DFT results

transition-state theory on rev-vdW-DF2//r2SCAN+rVV10 run on amorphous SiO2 with 4.1 OH per nm², etch step (*O)3SiF + HCl(g) + NH3(g) → (*O)2SiClF + *OH + NH3(g) (HCl breaking the Si-O back bond, with NH3 as the proton's relay), at the Si that starts bonded to F at 1.58, O at 1.60, O at 1.61 and O at 1.63 Å, whose 1.63 Å bond breaks, 1.45 nm² cell (remark: r2SCAN+rVV10 missed its lab check on barriers; a higher saddle may lie on the way; a proton is already shared or passed in the adsorbed state; one patch of a glass that a learned potential made; one site of one small amorphous model; the reference surface relaxed to a lower form; the saddle covers only a later part of the step; the surface is metastable, as it has a lower form) finished: log10 of the elementary-step rate constant in s⁻¹ from the adsorbed state at T = 25 °C = -9.9, log10 of the elementary-step rate constant in s⁻¹ from the adsorbed state at T = 250 °C = -0.2, log10 of the elementary-step rate constant in s⁻¹ from the adsorbed state at T = 600 °C = 5.0